Simulation summary

We ran a mean-field microkinetic model on RPBE//rev-vdW-DF2 (worse than guessing on published processes) on plasma-free (thermal) ALD of Mo on Mo(110) (dosing order: H2Mo(EtCp)2, (CH3)2NNH2) (doses: 10 Pa for 2 s then 100 Pa for 10 s, with 5 s purges) (remark: this model missed its lab check; the precursor already loosens a ligand as it lands; the model has no sink for the precursor's carbon, so any that stays limits growth; no growth of Mo, with solid C favoured; that may be false, as this functional puts deposition too far uphill; the precursor alone deposits more if its residues can form a compound) and found that its net growth per cycle of molybdenum at a deposition temperature of 300 °C is 0.00 atoms/nm² and its net growth per cycle of molybdenum at a deposition temperature of 400 °C is 0.00 atoms/nm².